{"formula": "LuNi2B2C(1 0 0)", "sg": "I4/mmm", "case": "thickness t = 8.7 Å", "xc": "PBE", "mean distance to the nearest neighbour [Å]": 1.832, "distance between the film's outermost nuclei [Å]": 7.128, "shortest distance between two atoms [Å]": 1.454}
{"formula": "MgZn4S5", "sg": "Imm2", "case": "(100) surface, 5.7 Å film", "xc": "r2SCAN", "mean distance to the nearest neighbour [Å]": 2.287, "distance between the film's outermost nuclei [Å]": 4.141, "shortest distance between two atoms [Å]": 2.247}
{"formula": "WAl12(0 0 1)", "sg": "Im-3", "case": "thickness t = 7.5 Å", "xc": "PBEsol", "mean distance to the nearest neighbour [Å]": 2.677, "distance between the film's outermost nuclei [Å]": 6.293, "shortest distance between two atoms [Å]": 2.648}
{"formula": "CoAgCu(11-20)", "sg": "P3m1", "case": "thickness t = 4.0 Å", "xc": "PBEsol", "remark": "not the ground state", "mean distance to the nearest neighbour [Å]": 2.434, "distance between the film's outermost nuclei [Å]": 2.922, "shortest distance between two atoms [Å]": 2.097}
{"formula": "ThCr2Si2-type BaPd2As2(1 0 0)", "sg": "I4/mmm", "case": "thickness t = 8.9 Å", "xc": "PBEsol", "mean distance to the nearest neighbour [Å]": 2.631, "distance between the film's outermost nuclei [Å]": 6.999, "shortest distance between two atoms [Å]": 2.485}
{"formula": "AlBN2(11-20)", "sg": "R3m", "case": "thickness t = 8.5 Å", "xc": "PBEsol", "mean distance to the nearest neighbour [Å]": 1.595, "distance between the film's outermost nuclei [Å]": 7.425, "shortest distance between two atoms [Å]": 1.460}
{"formula": "CoPdNi(1 1 0)", "sg": "I4mm", "case": "thickness t = 5.5 Å", "xc": "PBEsol", "mean distance to the nearest neighbour [Å]": 2.424, "distance between the film's outermost nuclei [Å]": 3.883, "shortest distance between two atoms [Å]": 2.322}
{"formula": "PtSi2C2Sn(0 1 0)", "sg": "Imm2", "case": "thickness t = 6.5 Å", "xc": "PBE", "mean distance to the nearest neighbour [Å]": 1.974, "distance between the film's outermost nuclei [Å]": 5.680, "shortest distance between two atoms [Å]": 1.772}
{"formula": "TaN(10-10)", "sg": "P-62m", "case": "thickness t = 7.5 Å", "xc": "PBE", "mean distance to the nearest neighbour [Å]": 2.095, "distance between the film's outermost nuclei [Å]": 5.634, "shortest distance between two atoms [Å]": 2.058}
{"formula": "FeCo2(11-20)", "sg": "P-6m2", "case": "thickness t = 7.3 Å", "xc": "PBEsol", "mean distance to the nearest neighbour [Å]": 2.361, "distance between the film's outermost nuclei [Å]": 6.446, "shortest distance between two atoms [Å]": 2.317}
{"formula": "WNbSi4(0 0 1)", "sg": "I41/amd", "case": "thickness t = 16.0 Å", "xc": "PBEsol", "mean distance to the nearest neighbour [Å]": 2.573, "distance between the film's outermost nuclei [Å]": 14.32, "shortest distance between two atoms [Å]": 2.516}
{"formula": "In2AlSb3(1 0 0)", "sg": "I-4m2", "case": "thickness t = 6.8 Å", "xc": "PBEsol", "mean distance to the nearest neighbour [Å]": 2.755, "distance between the film's outermost nuclei [Å]": 5.186, "shortest distance between two atoms [Å]": 2.666}